Simulation summary

Q: What does r²SCAN give for Ag2Ga2GeO6 (C2/m)?
A: The ν of the strongest IR band is 384 cm^-1, the integrated intensity of the strongest infrared absorption band is 2053 km/mol, the sum of infrared (IR) band intensities is 6046 km/mol and the max. polar LO freq. is 705 cm^-1.

Q: What does r²SCAN give for Sr2ZnWO6 (P21/c)?
A: The average on-site IFC (Sr) is 103 N/m, the average on-site IFC (Zn) is 131 N/m, the average on-site IFC (W) is 630 N/m and the average on-site IFC (O) is 199 N/m.

Task: estimate the r²SCAN result for MgIn2S4 (Fd-3m).
Answer: ε∞ 5.61, phonon contribution to the static permittivity 5.78, optical refractive index 2.37, birefringence Δn 0.000, normal-incidence reflectance below the band gap 0.165 and electronic dipole polarizability 22.8 Å³ per formula unit

Task: estimate the r²SCAN result for ordered Hf0.5Zr0.5O2 (I4_1md) (remark: signs depend on the cell's orientation).
Answer: Pockels coefficient r13 -0.03 pm/V, Pockels coefficient r51 -0.01 pm/V and Pockels coefficient r33 0.00 pm/V